DFT results

pristine (001) facet of monoclinic-phase HfO<sub>2</sub>, ordered monolayer of the phosphonic acid C11H25O4P (R-PO(OH)2 → RPO3H* + H*, R = 11-hydroxyundecyl, H* on a surface anion), packing density 2.53 molecules/nm², 2 per supercell | r2SCAN+rVV10 on rev-vdW-DF2 geometries (remark: this kind of calculation missed its lab check; such changes were mostly too negative; protons moved, so the layer isn't quite the equation's product; includes a rearrangement of the surface) | coating-induced vacuum level shift without band bending -1.48 eV
adsorbate-free W(110) surface, ordered monolayer of the carboxylic acid C12H24O3 (R-COOH → RCOO* + ½ H2, R = 11-hydroxyundecyl), packing density 4.04 molecules/nm², 2 per supercell | optB88-vdW on rev-vdW-DF2 geometries (remark: this kind of calculation missed its lab check; such changes were mostly too negative; noisy by about 0.05 eV) | ΔΦ -2.33 eV
adsorbate-free Cu(111) surface, ordered monolayer of the thiol C11H22S (R-SH → RS* + ½ H2, R = undec-10-enyl), packing density 5.21 molecules/nm², 2 per supercell | r2SCAN+rVV10 on rev-vdW-DF2 geometries (remark: this kind of calculation missed its lab check; without the metal adatoms that real thiolates bind; such changes were mostly too negative) | ΔΦ -1.15 eV
adsorbate-free Ru(0001) surface, ordered monolayer of the thiol C12H23F3S (R-SH → RS* + ½ H2, R = 12,12,12-trifluorododecyl), packing density 4.54 molecules/nm², 2 per supercell | r2SCAN+rVV10 on rev-vdW-DF2 geometries (remark: this kind of calculation missed its lab check; such changes were mostly too negative) | ΔΦ 0.23 eV